Formula & Space group & System & Theory & Remark & Result \\
\hline
AgW & Pm$\bar{3}$m, #221 & - & DFT-PBEsol & - & average DOS within approximately ±0.4 eV of the Fermi level 1.074 states/eV per atom; ΔE$_{mix}$ vs. Im$\bar{3}$m W and Im$\bar{3}$m Ag 1132 meV/atom \\
C$_6$Si$_5$Ta & P3m1, #156 & P substitutional on C (site 1 of 6), 16.7% P doping & DFT-PBEsol & doubtful: the average over energy may be far from the value at the Fermi level itself, and can even change the other way & average DOS within approximately ±0.4 eV of the Fermi level 0.178 states/eV per atom \\
Al$_4$C$_4$TiV$_7$ & Pm, #6 & - & optB88-vdW & - & average DOS within approximately ±0.4 eV of the Fermi level 0.543 states/eV per atom \\
Li$_2$Mg & Cmcm, #63 & neutral missing Mg atom, simulation box of 36 atoms & rSCAN & - & average DOS within approximately ±0.4 eV of the Fermi level 0.460 states/eV per atom \\
MoS$_4$Zr & Pmmn, #59 & - & DFT (LDA) & - & average DOS within approximately ±0.4 eV of the Fermi level 0.579 states/eV per atom \\
Hf$_2$N$_6$Ta$_3$Zr & P3m1, #156 & - & LAK & - & average DOS within approximately ±0.4 eV of the Fermi level 0.284 states/eV per atom \\
C$_3$GeSi$_4$ & P$\bar{4}$3m, #215 & P substitutional on C, 1/12 substitution & DFT-PBE & - & average DOS within approximately ±0.4 eV of the Fermi level 0.051 states/eV per atom \\
WMoRu6 & P-6m2 & - & rVV10 & - & average DOS within approximately ±0.4 eV of the Fermi level 1.009 states/eV per atom \\
IrO$_4$Pt & P$\bar{4}$2$_1$m, #113 & - & DFT-PBEsol & - & average DOS within approximately ±0.4 eV of the Fermi level 0.553 states/eV per atom \\
δ-TiH2 & Fm-3m & neutral Ti vacancy, 48-atom cell & r²SCAN+rVV10 & - & average DOS within approximately ±0.4 eV of the Fermi level 0.405 states/eV per atom \\
Hf & Cmcm & Zr substituting for Hf, under +0.75% of biaxial strain in the (10-10) plane, 3.12% Zr & vdW-DF-cx & - & average DOS within approximately ±0.4 eV of the Fermi level 0.889 states/eV per atom \\
MoS$_4$Ti & P$\bar{6}$m2, #187 & As substitutional on S (next to 3 Mo), 1/16 substitution & r²SCAN+D3(BJ) & - & average DOS within approximately ±0.4 eV of the Fermi level 0.361 states/eV per atom \\
VSiC2 & R3m & Sc substituting for V, 1 in 7 & DFT-PBEsol & - & average DOS within approximately ±0.4 eV of the Fermi level 0.409 states/eV per atom \\
silver subfluoride (Ag$_2$F) & P$\bar{3}$m1, #164 & Na substitutional on Ag, 5.56% Na doping & DFT (LDA) & doubtful: the k-mesh, or the interpolation on it, may be too coarse & average DOS within approximately ±0.4 eV of the Fermi level 0.116 states/eV per atom \\
AuSb$_2$ & Pa$\bar{3}$, #205 & Bi substitutional on Sb, 1/16 substitution & optB88-vdW & - & average DOS within approximately ±0.4 eV of the Fermi level 0.430 states/eV per atom \\
MoS$_4$Ta & P$\bar{3}$m1, #164 & Bi substitutional on S (site 1 of 4), 1/24 substitution & rev-vdW-DF2 & doubtful: the average over energy may be far from the value at the Fermi level itself, and can even change the other way & average DOS within approximately ±0.4 eV of the Fermi level 0.260 states/eV per atom \\